Computed values

When the (001) face of stishovite (O2Si) (d_slab = 4.0 Å) is calculated with DFT-r2SCAN (remark: doubtful: it includes the strain energy of another functional's geometry), the E_surf is 3.27 J/m2. In experiments on O2Si (amorphous, fused silica), the mean surface energy is 0.3 J/m² (approximate, solid-vapour). We ran DFT-r2SCAN on the (110) surface of zinc-blende CdTe (space group F-43m) (4.6 Å film) (remark: doubtful: it includes the strain energy of another functional's geometry) and found that its E_surf is 0.23 J/m2. We ran DFT-PBEsol on AlIn2NSb2(100) surface (space group I-4m2, No. 119) (d_slab = 6.2 Å) and found that its E_surf is 0.52 J/m2. We ran LDA (VWN) on FLuO(0001) surface (space group R-3m, No. 166) (d_slab = 12.4 Å) (remark: doubtful: it includes the strain energy of another functional's geometry) and found that its E_surf is 1.42 J/m2. When CuO(101) surface (space group P42/mmc, No. 131) (d_slab = 10.2 Å) is calculated with DFT-PBE, the E_surf is 0.59 J/m2. When CoGe2Ir(100) surface (space group P21, No. 4) (d_slab = 14.2 Å) is calculated with PET-OMat-S (machine-learned potential), the E_surf is 1.32 J/m2. We ran DFT-PBE on 1T-PtTe2(11-20) surface (d_slab = 6.1 Å) and found that its E_surf is 0.61 J/m2. We ran PET-MAD-S 1.6 (machine-learned potential) on As3BGaIn(11-20) surface (space group P3m1, No. 156) (d_slab = 7.9 Å) and found that its E_surf is 0.39 J/m2. We ran WC on TaW(010) surface (space group Cmmm, No. 65) (d_slab = 13.9 Å) (remark: doubtful: it includes the strain energy of another functional's geometry) and found that its E_surf is 2.97 J/m2. We ran optB88-vdW on the (10-10) surface of AlInO3 (space group P63/mmc) (8.5 Å film) (remark: doubtful: it includes the strain energy of another functional's geometry) and found that its E_surf is 1.17 J/m2. When ordered Sn0.5Ge0.5Se0.5Te0.5(010) surface (space group Cm, No. 8) (d_slab = 4.2 Å) is calculated with DFT-PBEsol, the E_surf is 0.25 J/m2. When wurtzite AlP(10-10) surface (space group P63mc, No. 186) (d_slab = 13.4 Å) is calculated with DFT-PBEsol, the E_surf is 0.87 J/m2.